| formula | case | method | remark | C_Q(⁷¹Ga) [MHz] |
|---|---|---|---|---|
| amorphous phase of InGaZnO4 (270 K/ps quench) | Ga atom (bonded to 5 O; 3.86 Å from the defect) at an O vacancy (charge 0; the missing O was bonded to 2 In and 2 Zn; nearest metals Zn at 1.7 Å, In at 1.9 Å, In at 2.1 Å, Zn at 2.6 Å and Zn at 3.2 Å) | HSE06 on r²SCAN geometries | such values missed their lab check; a learned potential made the glass | -8.5 |